Calculated properties

We ran r2SCAN+rVV10 on a film of hexagonal Hf (0001) on orthorhombic BiInO3 (100) and found that its shortest distance across is 1.97 Å and its interface dipole is -0.360 eV.

We ran r2SCAN+rVV10 on a film of bct In (101) on orthorhombic NdBO3 (011), lattice match 3 and found that its shortest distance across is 2.40 Å and its interface dipole is 1.86 eV.

When R-3m Ca2AsI(0001) on Fd-3m Si(111) is calculated with r2SCAN+rVV10, the shortest distance across is 2.58 Å.

We ran r2SCAN+rVV10 on Pnma NiGe(001) on P4/nmm BiOF(001) and found that its shortest distance across is 2.04 Å and its interface dipole is 0.561 eV.